According to r2SCAN, K4CdAs2 (R-3m, rhombohedral) (pressurized to 6 GPa) (remark: doubtful) has a hole effective mass m_h* harmonically averaged over directions of 2.163 m_e. According to r2SCAN, Ca2AlGa3Te8 (Pm) has a hole effective mass m_h* harmonically averaged over directions of 0.459 m_e, a highest phonon frequency at q = 0 for the cell used in the calculation of 330.2 cm⁻¹ and an excess enthalpy over a mechanical mixture of Cccm CaAl2Te4 and Cccm CaGa2Te4 of 0.649 meV/atom. According to r2SCAN, RbKPtH2 (R3m) (remark: doubtful) has a hole effective mass m_h* harmonically averaged over directions of 9.255 m_e. According to GAM, PbSnSTe (P2/m, monoclinic) (remark: doubtful) has a hole effective mass m_h* harmonically averaged over directions of 0.096 m_e. At the r2SCAN level, zinc tantalate (C2, monoclinic) shows a hole effective mass m_h* harmonically averaged over directions of 2.008 m_e, a Hill-averaged shear modulus G_H of 56.99 GPa, a modulus of elasticity (Hill average) of 146.9 GPa, a highest phonon frequency at q = 0 for the cell used in the calculation of 887.7 cm⁻¹, a ν (Hill average) of 0.288 and a polycrystalline longitudinal sound velocity of 4.962 km/s. At the r2SCAN+D3(BJ)-ATM level, MgLa2SiO6 (I4/m) shows a hole effective mass m_h* harmonically averaged over directions of 1.530 m_e. According to TM, K4H2SeSI2 (Pm, monoclinic) has a hole effective mass m_h* harmonically averaged over directions of 1.510 m_e and an excess enthalpy over a mechanical mixture of P21/m K2HSI and P21/m K2HSeI of 1.402 meV/atom. At the PBEsol level, Cd2Zn2SeTe3 (P-4m2) shows a hole effective mass m_h* harmonically averaged over directions of 0.152 m_e, a Hill-averaged shear modulus G_H of 17.85 GPa, a modulus of elasticity (Hill average) of 47.67 GPa, a C11 of 77.09 GPa and a C12 of 26.58 GPa.